Na$_3$WO$_3$F$_3$ (R3), uniaxial [0001] strain of +2.4%
functional: SOGGA11
average high-frequency dielectric constant: 2.247
direction-averaged n(0): 1.499
double refraction (n$_e$ − n$_o$): -0.070

monoclinic ZrO2 (P21/c)
functional: r2SCAN
average high-frequency dielectric constant: 4.854
direction-averaged n(0): 2.203
observed: refractive index 2.19 (baddeleyite, at 589 nm, single value); ZrO2 (phase not stated): electronic permittivity 4.8 (from refractive index squared)

Ge$_2$O$_3$ (R$\bar{3}$)
functional: HLE16
average high-frequency dielectric constant: 3.649
direction-averaged n(0): 1.910
double refraction (n$_e$ − n$_o$): -0.118

RbScTe2 (P63/mmc), +1.6% biaxial strain in the (0001) plane
functional: EV93
average high-frequency dielectric constant: 7.115
direction-averaged n(0): 2.667